First-principles data

| crystal | space group | system | theory | remark | result |
|---|---|---|---|---|---|
| Pt$_3$Si | C2/m | - | rev-vdW-DF2 | - | ω$_{max}$ (no LO–TO splitting) 395 cm^-1; zero-point vibrational energy (ZPVE) 0.029 eV atom⁻¹; molar vibrational entropy at 298 K (per mole of formula units) 148.1 J/(mol K) |
| HNMe2 adsorbed on bare MgO(100) | - | coverage 0.71 per nm², intact | r2SCAN+rVV10 | - | shortest N(adsorbate)-Mg(surface) bond length 2.28 Å; maximum change in C–N bond length upon adsorption 0.011 Å |
| Ni in place of one Ru atom 2.1 Å below the Ru(0001) surface | - | - | rev-vdW-DF2 | - | signed vertical distance of Ni above the clean slab's top atoms -2.08 Å; Ni off-centering distance 0.03 Å; shortest Ni–Ru distance 2.58 Å; net charge on nickel (Bader partitioning) 0.04 e; maximum host-atom displacement 0.03 Å |
| hydroxylated m-ZrO$_2$($\bar{1}$11) with 4.5 × 10¹⁴ bridging OH/cm² | - | reaction O-H* + HfI4 → O-HfI3* + HI, 1.33 nm² cell, gas at 10 Pa | transition-state theory on rev-vdW-DF2//r2SCAN+rVV10 | this method missed its lab check on sticking probabilities; a lower path may exist; includes a rearrangement of the surface; other bonds change too | log10 of the net rate per site in s⁻¹ at 150 °C, ignoring competing reactions 0.1; log10 of the net rate per site in s⁻¹ at 250 °C, ignoring competing reactions 2.8; log10 of the net rate per site in s⁻¹ at 350 °C, ignoring competing reactions 3.8; log10 of the net rate per site in s⁻¹ at 450 °C, ignoring competing reactions 3.9 |
| amorphous oxide of In and Zn in the atomic ratio 1:2 | - | In atom (bonded to 5 O; 2.62 Å from the defect) at an O vacancy (charge +2; the missing O was bonded to 3 In and 2 Zn; nearest metals Zn at 2.2 Å, In at 2.4 Å, In at 2.4 Å, Zn at 2.4 Å and In at 2.6 Å) | LAK on r2SCAN geometries | such values missed their lab check, which had only other elements; a learned potential made the glass | ¹¹⁵In C_Q 211 MHz |
| electron-attachment-induced dissociation of gaseous ZnF into F⁻ and a neutral zinc atom | - | - | CCSD(T)//ωB97X-D3(BJ) | not checked against measurements | thermodynamic threshold energy at 0 K -0.40 eV |
| isolated Al⁰–Ge⁰ atom pair | - | lowest electronic state found, classical scattering by the repulsive part of the potential, by centre-of-mass energy | scalar-relativistic Hartree-Fock | not checked against measurements | momentum transfer cross-section σ$_{mt}$ at a collision energy of 100 eV 3.14 Å²; momentum transfer cross-section σ$_{mt}$ at a collision energy of 300 eV 1.81 Å²; momentum transfer cross-section σ$_{mt}$ at a collision energy of 1000 eV 0.908 Å²; momentum transfer cross-section σ$_{mt}$ at a collision energy of 3000 eV 0.417 Å² |
| Cl_Se in free-standing monolayer 2H-MoSe$_2$ | - | - | rev-vdW-DF2 | a lower bound, as the guest's own compounds aren't counted; not checked against measurements | formation energy of the neutral defect under Mo-rich conditions, with μ_Cl referenced to Cl$_2$ gas -0.17 eV; formation energy of the neutral defect under Se-rich conditions, with μ_Cl referenced to Cl$_2$ gas 0.76 eV |